Simulation summary

According to HSE06, SrBiAs (Cmcm) (remark: doubtful) has a mean density of states in a window of roughly ±0.4 eV centred on EF of 0.294 states/eV per atom.
At the N12 level, Al-site Pb (Pb_Al) in TiNb2Ru4Al (R-3m) (1/4 substitution) shows a mean density of states in a window of roughly ±0.4 eV centred on EF of 0.778 states/eV per atom.
According to mBEEF, Fe-site Os (Os_Fe) in TiNbFe4 (F-43m) (1/16 substitution) (remark: doubtful) has a mean density of states in a window of roughly ±0.4 eV centred on EF of 0.915 states/eV per atom, a spin polarization near the Fermi level of -20.92 %, a total magnetic moment per cell of 23.93 μB and a maximum atom-resolved spin moment of 2.336 μB.
According to HSE06, vanadium-site Ag (Ag_V) in CV2 (P-3m1) (1/18 substitution) has a mean density of states in a window of roughly ±0.4 eV centred on EF of 0.305 states/eV per atom.
At the LDA level, a neutral O vacancy in BaScIrO6 (P312) (27-atom cell) shows a mean density of states in a window of roughly ±0.4 eV centred on EF of 0.508 states/eV per atom, a spin polarization near the Fermi level of 15.26 %, a total magnetic moment per cell of 5.878 μB and a maximum atom-resolved spin moment of 1.283 μB.
According to r2SCAN, a neutral missing Pt atom (v_Pt) (next to 4 Pt, 4 Ta and 4 Zn) in TaPt4Zn3 (P4/mmm) (32-atom simulation cell) has a mean density of states in a window of roughly ±0.4 eV centred on EF of 0.350 states/eV per atom.
At the r2SCAN-L level, Hf5TiC6 (P4/mmm) shows a mean density of states in a window of roughly ±0.4 eV centred on EF of 0.137 states/eV per atom.
At the r2SCAN level, Nb-site Mo (Mo_Nb) in ScNbAs (P4/nmm) (1/8 substitution) shows a mean density of states in a window of roughly ±0.4 eV centred on EF of 0.574 states/eV per atom.
According to r2SCAN, a neutral missing Hf atom (v_Hf) (next to 4 C and 2 N) in Hf5C4N (C2/m) (30-atom simulation cell) has a mean density of states in a window of roughly ±0.4 eV centred on EF of 0.209 states/eV per atom.
According to r2SCAN, BiSb7P6Se2 (Cm) (remark: doubtful: it relaxed to a cell whose proportions differ from the given one's by over 8%) has a mean density of states in a window of roughly ±0.4 eV centred on EF of 0.258 states/eV per atom and a ΔE_mix vs. Pm Bi4P3Se and Pm Sb4P3Se of -2.542 meV atom⁻¹.
According to HSE06, Fe6Co3Pt4Ni3 (Cmmm) has a mean density of states in a window of roughly ±0.4 eV centred on EF of 0.238 states/eV per atom, a spin polarization near the Fermi level of -36.05 % and a maximum atom-resolved spin moment of 3.454 μB.
According to BEEF-vdW, Sr2Pt6BSb (R-3m) has a mean density of states in a window of roughly ±0.4 eV centred on EF of 0.360 states/eV per atom.